Formula & System & Functional & Remark & Result \\
\hline
H$_2$O/Cl⁻ ligand exchange in water ([CoCl$_5$(H$_2$O)]²⁻ → [CoCl$_6$]³⁻) & - & PBE0-D3(BJ)/SMD//B3LYP-D4 with 12 explicit outer waters & the same calculation in ωB97M-V/SMD missed its lab check; the method's mean absolute error on like measurements is 2.2 log units; a species may have a lower form; a closed shell was kept, though an open one is lower; a species often fell apart among outer waters & log K for binding at 25 °C -6.9 \\
aqueous equilibrium [Au(H2O)2]⁺ + SO3²⁻ ⇌ [Au(SO3)(H2O)]⁻ + H2O & ligand, in any protonation state: sulfite & r2SCAN-D4/SMD//B3LYP-D4 with 12 explicit outer waters & the same calculation in ωB97M-V/SMD missed its lab check; the method's mean absolute error on like measurements is 1.9 log units & log K for binding at 25 °C 19.5 \\
CH$_4$N$_2$S binding to [Co(H$_2$O)$_6$]²⁺ in water (giving [Co(CH$_4$N$_2$S)(H$_2$O)$_5$]²⁺ + H$_2$O) & ligand, in any protonation state: thiourea & ωB97M-V/SMD//B3LYP-D4 with 12 explicit outer waters & this method missed its lab check; the method's mean absolute error on like measurements is 1.8 log units; a structure keeps a stray imaginary mode & log K for binding at 25 °C 0.0; standard free energy of reaction (ΔG°_r, 25 °C) 0.2 kJ/mol \\
the aqueous equilibrium [Zn(C2H8N2)(H2O)4]²⁺ + C2H8N2 ⇌ [Zn(C2H8N2)2(H2O)2]²⁺ + 2 H2O & ligand, in any protonation state: ethylenediamine & PBE0-D3(BJ)/SMD//B3LYP-D4 with 12 explicit outer waters & the same calculation in ωB97M-V/SMD missed its lab check; the method's mean absolute error on like measurements is 2.2 log units; a structure keeps a stray imaginary mode & log K for binding at 25 °C 8.0 \\
aqueous equilibrium [Ag(CN)3]²⁻ + CN⁻ ⇌ [Ag(CN)4]³⁻ & ligand, in any protonation state: cyanide & r2SCAN-D4/SMD//B3LYP-D4 with 12 explicit outer waters & the same calculation in ωB97M-V/SMD missed its lab check; the method's mean absolute error on like measurements is 1.9 log units & log K for binding at 25 °C -4.5 \\
complexation reaction [Sn(H$_2$O)$_5$]²⁺ + F⁻ → [SnF(H$_2$O)$_3$]⁺ + 2 H$_2$O in water & - & ωB97M-V/SMD//B3LYP-D4 with 12 explicit outer waters & this method missed its lab check; the method's mean absolute error on like measurements is 1.8 log units & log K for binding at 25 °C 4.6; standard free energy of reaction (ΔG°_r, 25 °C) -26.2 kJ/mol \\
ligand substitution [Fe(H$_2$O)$_6$]³⁺ + C$_2$H$_4$NO$_2$⁻ → [Fe(C$_2$H$_4$NO$_2$)(H$_2$O)$_4$]²⁺ + 2 H$_2$O in water & ligand, in any protonation state: acetohydroxamate & r2SCAN-D4/SMD//B3LYP-D4 with 12 explicit outer waters & the same calculation in ωB97M-V/SMD missed its lab check; the method's mean absolute error on like measurements is 1.9 log units & log K for binding at 25 °C 13.3 \\
complex formation step Pb(HO$_2$)(H$_2$O$_2$)(OH)(H$_2$O) + HO$_2$⁻ ⇄ Pb(HO$_2$)$_3$(H$_2$O)⁻ + H$_2$O in aqueous medium & ligand, in any protonation state: peroxide & r2SCAN-D4/SMD//B3LYP-D4 with 12 explicit outer waters & the same calculation in ωB97M-V/SMD missed its lab check; the method's mean absolute error on like measurements is 1.9 log units & log K for binding at 25 °C 0.7 \\
binding of the C$_2$H$_4$NO$_2$⁻ anion to [Ga(C$_2$H$_4$NO$_2$)(H$_2$O)$_4$]²⁺ yielding [Ga(C$_2$H$_4$NO$_2$)$_2$(H$_2$O)$_2$]⁺ + 2 H$_2$O in water & ligand, in any protonation state: glycinate & ωB97M-V/SMD//B3LYP-D4 with 12 explicit outer waters & this method missed its lab check; the method's mean absolute error on like measurements is 1.8 log units & log K for binding at 25 °C 9.1; standard free energy of reaction (ΔG°_r, 25 °C) -52.1 kJ/mol \\
reaction of [Fe(H$_2$O)$_6$]²⁺ with C$_3$H$_2$O$_4$²⁻ in water to give [Fe(C$_3$H$_2$O$_4$)(H$_2$O)$_4$] and 2 H$_2$O & ligand, in any protonation state: malonate & LC-ωPBE-D3(BJ)/SMD//B3LYP-D4 with no outer waters & the same calculation in ωB97M-V/SMD missed its lab check; the method's mean absolute error on like measurements is 8.8 log units & log K for binding at 25 °C 13.2 \\
aqueous equilibrium [Ce(H2O)9]⁴⁺ + C4H4O6²⁻ ⇌ [Ce(C4H4O6)(H2O)6]²⁺ + 3 H2O & ligand, in any protonation state: L-tartrate & LC-ωPBE-D3(BJ)/SMD//B3LYP-D4 with no outer waters & the same calculation in ωB97M-V/SMD missed its lab check; the method's mean absolute error on like measurements is 8.8 log units & log K for binding at 25 °C 27.5 \\
stepwise complex formation equilibrium [RuF3(H2O)3] + F⁻ ⇌ [RuF4(H2O)2]⁻ + H2O in aqueous medium & - & LC-ωPBE-D3(BJ)/SMD//B3LYP-D4 with no outer waters & the same calculation in ωB97M-V/SMD missed its lab check; the method's mean absolute error on like measurements is 8.8 log units & log K for binding at 25 °C 11.8 \\